4H-SiC, rhodium at the silicon position (RhSi), 4H polytype, Si(h) site, q = +1, no phonon-carrier scattering, defect concentration 1×10²⁰ cm⁻³, directionally averaged; HSE06 (partly with r2SCAN force constants) + T-matrix and Boltzmann transport (remark: the same calculation in r2SCAN missed its lab check on dopants that give free carriers; the defect's scattering is probably a little low; from a small supercell, whose images affect the defect strongly); κph at T = 200 K 278 W/mK; κph at T = 400 K 137 W/mK; κph at T = 600 K 95.5 W/mK
cubic diamond (C), substitutional copper (CuC), defect conc. 1E20/cm3, q = -1, 2 unpaired e⁻, excl. free-carrier scattering; r2SCAN + T-matrix and Boltzmann transport (remark: this method missed its lab check on dopants that give free carriers; leaves out scattering by the defect's spin or reorientation; rough, as its spin state depends on the k-points); κph at T = 200 K 673 W/mK; κph at T = 400 K 392 W/mK; κph at T = 600 K 361 W/mK
diamond cubic Si, substitutional cobalt (CoSi), q = -1, defect density 1×10²⁰ cm⁻³, without phonon-carrier scattering; r2SCAN + T-matrix and Boltzmann transport (remark: this method missed its lab check on dopants that give free carriers; rough, as its electronic state depends on the k-points; its structure depends on the supercell's size); κph at T = 200 K 75.6 W/mK; κph at T = 400 K 45.9 W/mK; κph at T = 600 K 34.2 W/mK